First-principles data

compound, case, functional, remark, result
LaF₃(0001) slab, "reaction LaH* + F* + H2(g) → LaH2* + HF(g) at a top La atom (originally bonded to 9 F), surface unit cell of 1.33 nm²", HSE06-D3(BJ)//r2SCAN+rVV10, not checked against measurements, reaction energy of the ligand's uptake 2.23 eV
process SiFCl(g) + e⁻ → SiCl(g) + F⁺(g) + 2e⁻, -, CCSD(T)//ωB97X-D3(BJ), not checked against measurements, thermochemical threshold energy at 0 K 23.66 eV
aqueous cleavage of the B-O bond of B(OH)2-OSi(OH)3 (a cluster model of borosilicate glass) by NH2OH (by its O), "with 3 extra explicit water molecules and 1 M etchant, via an associative route other than the lowest route identified", PBE0-D3(BJ)/SMD//B3LYP-D4, this method missed its lab check, Gibbs energy barrier at 25 °C (largest rise from the reactants or any minimum reached first) 53.0 kJ/mol
appearance of Mo⁺ from gas-phase MoI under electron impact (co-products: I + 2 e⁻), -, B2GP-PLYP-D3(BJ)//ωB97X-D3(BJ), "not checked against measurements; includes a large, rough spin-orbit shift", thermochemical threshold energy at 0 K 9.71 eV